monoclinic P21/c Hf0.5Zr0.5O2 with 6.25% cation-site Ba doping and 3.12% of O sites vacant for charge compensation, εxx = εyy = 0% referred to the polar phase's (111) plane, this phase's own lowest-energy orientation, one SQS realization, Hf15Zr15Ba2O62 / HSE06 on r2SCAN+rVV10 geometries (remark: not checked against measurements) / theoretical bandgap energy (counting any defect levels): 5.21 eV
NH2(ads) on F-precovered Ir(211) with an F areal density of 14.6 × 10^14 cm⁻², slab cell with a surface area of 1.09 nm² / r2SCAN+rVV10//rev-vdW-DF2 (remark: the same calculation in rev-vdW-DF2 missed its lab check on clean surfaces; the layer rearranges into a higher form than its reference, and a lower one may exist; the layer has a lower arrangement that the search missed) / formation energy w.r.t. NH3(g) + H2(g): -0.87 eV / change in adsorbate binding energy from the clean surface (positive = weakened, negative = strengthened): 0.56 eV
Ru(tmm)(CO)3 adsorbed on Al-terminated RuAl(100) precovered with 14.9 Al per nm², 1.61 nm² cell, tmm: trimethylenemethane / optB88-vdW//rev-vdW-DF2 (remark: the same calculation in rev-vdW-DF2 missed its lab check on clean surfaces; the surface itself rearranges; an adsorbed state may be short-lived; the layer is metastable; it binds differently on the clean surface) / change in adsorbate binding energy from the clean surface (positive = weakened, negative = strengthened): -0.83 eV
cleavage of the Si-O bond of Si(CH3)2-O by H3PO4 in aqueous solution, ring Si(CH3)2O(SiH2O) (cluster model of a low-k organosilicate), 3 additional explicit H₂O, etchant at 1 mol L⁻¹, associative reaction path / LC-ωPBE-D3(BJ)/SMD//B3LYP-D4 (remark: this method missed its lab check) / Gibbs free energy barrier at 25 °C (largest rise from the reactants or any preceding minimum): 51.8 kJ/mol / log10 of the reaction rate per bond in 1/s from the Eyring equation at 25 °C with 1 M etchant: 3.7
WS2 (space group P6_3/mmc), 2H polytype, [10-10] uniaxial tension, all other stress components zero / r2SCAN+rVV10 / strain energy at 30% tensile strain: 658.4 meV/atom
[Ir(C6H5N3)(H2O)5]³⁺ complex in water, octahedral, singlet, ligand bound by 1 ring N, protonated at ring N; ligand, in any protonation state: benzotriazole / ωB97M-V/SMD//B3LYP-D4 with 12 explicit outer waters / net intrinsic atomic orbital charge of the outer-sphere water molecules: 0.94 e
β-Ga2O3, C–vacancy complex (C_O–V_O), first O site 3-coordinate by Ga, mean 1.91 Å, second O site 4-coordinate by Ga, mean 2.01 Å, spin-only moments 1 μB (charge -1) and 0 μB (charge -2), charge -2 in a higher-lying local minimum / DD-r2SCAN (remark: one charge is never the lowest (negative U); such barriers missed their lab check, and real ones can be far lower) / classical electron trapping barrier from configuration-coordinate potential energy curves, defect charge -1 before capture: 0.03 eV / activation barrier for capture of an electron at charge -1, Marcus model: 0.03 eV
Si(NH2)2(OH)-N(SiH3)2 + N(CH3)4⁺/OH⁻ reaction in water (Si–N cleavage, silicon nitride cluster model), reactants plus 3 explicit H2O, preformed etchant complex conc. 1 M, associative mechanism, alt. to lowest path found / PBE0-D3(BJ)/SMD//B3LYP-D4 (remark: this method missed its lab check; ωB97M-V's Si-N barriers are far below those from measured etch rates) / Gibbs free energy barrier at 25 °C (largest rise from the reactants or any preceding minimum): 73.7 kJ/mol